Simulation summary

| Formula | Symmetry | Case | Functional | Remark | Result |
|---|---|---|---|---|---|
| YScCSe | P63mc, no. 186 | neutral selenium vacancy, supercell of 32 atoms | r2SCAN+SOC | - | density of electronic states g(E) within roughly 0.4 eV on either side of the Fermi level 0.238 states/eV per atom |
| Cu8As | I4/mmm, no. 139 | - | PBEsol | - | ΔHf 0.02 eV per atom |
| Ir3Pt (100) surface | I4/mmm, no. 139 | 5.8-Å-thick slab | HSE06 | - | calculated electronic band gap 0.00 eV |
| Si5C | Cm, no. 8 | aluminum substituting for silicon (site 3 of 10), 1 out of 30 | r2SCAN | - | density of electronic states g(E) within roughly 0.4 eV on either side of the Fermi level 0.062 states/eV per atom |
| Ge4SSe2Te | Pm, no. 6 | - | GW (G0W0 from r2SCAN) | - | calculated electronic band gap 1.20 eV |
| Ca4Ag2BiSbS8 | C2/m, no. 12 | - | r2SCAN | - | volume 22.7 A^3/atom |
| SrPtAu11 | P-1, no. 2 | neutral gold vacancy (site 2 of 7), 26-atom host supercell, chemical potentials taken from the elemental phases | r2SCAN+SOC | doubtful: it includes the strain energy of another functional's geometry | formation energy E_f 0.88 eV |
| Sc4AgZn | P4/mmm, no. 123 | - | PET-OMat-S (machine-learned potential) | - | bulk modulus B 64 GPa |
| WMoSi2C4 | P3m1, no. 156 | - | PBEsol | - | bulk modulus B 236 GPa |
| NbCoTe2 | P3m1, no. 156 | 2D slab, 2-layer stack | rVV10 | - | cleavage energy 0.54 J m-2 |
| W2B3 (100) surface | Imm2, no. 44 | 6.1-Å-thick slab | r2SCAN+SOC | - | electron work function 5.11 eV |
| Cu5AgO2 | Cm, no. 8 | - | PBEsol | - | bulk modulus B 124 GPa |
| Ba2ZnSn | P21/m | Al substituting for Sn, 1 in 8 | r2SCAN | - | substitution energy E_sub 1.60 eV |
| ZrPtSe4 | C2/m, no. 12 | neutral interstitial platinum, 36-atom host supercell, chemical potentials taken from the elemental phases | r2SCAN-L | doubtful: it includes the strain energy of another functional's geometry | formation energy E_f 0.86 eV |
| Ti2MoRh9 | P4/mmm, no. 123 | neutral rhodium vacancy (site 3 of 4), 48-atom host supercell, chemical potentials taken from the elemental phases | BEEF-vdW | doubtful: it includes the strain energy of another functional's geometry | formation energy E_f 2.50 eV |
| NiNbO4 (110) surface | I41md, no. 109 | 9.3-Å-thick slab | PBEsol+DMFT | - | maximum dynamically screened moment of a d shell in the paramagnetic state 0.956 Bohr magnetons; largest instantaneous d-shell magnetic moment 1.425 Bohr magnetons |